Calculated properties

- bare Ru(0001) versus methylated amorphous SiO2 (a model of SiOCH), with 2.8 Si-CH3 and 1.4 OH per nm², initial uptake of (ethylcyclopentadienyl)(pyrrolyl)ruthenium after the inhibitor (dimethylamino)trimethylsilane (100 Pa; a layer with a one-molecule gap in each cell wherever it stays, which leaves SiOCH with none), precursor at 10 Pa: transition-state theory on rev-vdW-DF2//r2SCAN+rVV10 (no better than guessing on published processes) (remark: this method missed its lab check on sticking probabilities; first steps on ideal surfaces, not a film's selectivity; one patch of a glass that a learned potential made; the slab may have a lower form; this approach missed its lab check on selectivity; uptake on Ru(0001) may be too high) log10 of the uptake rate on Ru(0001) over that on SiOCH (150 °C) 12.8, log10 of the uptake rate on Ru(0001) over that on SiOCH (250 °C) 10.5